RPBE ΔSCF on r2SCAN+rVV10 geometries gives a surface Si atom (bonded to 4 Ni and Si, and to C of the adsorbate; 0.2 Å above the adsorbate-free surface's top heavy atom; one of 2 alike) beside intact adsorbed NiCp2 on clean NiSi(010) slab (Miller indices referred to the Pnma cell with b shortest) (θ = 0.89 nm⁻²) (remark: its lab check passed, but had no case like this; the thin slab distorts; the surface is metastable, as it has a lower form; partly dissociated, with a bond stretched by over 18%) a Si 2p3/2 core-electron binding energy (CEBE) from EF on a scale anchored to one measured line of 99.34 eV and a Si 2p3/2 chemical shift referenced to the substrate's own Si 2p3/2 line of -0.34 eV.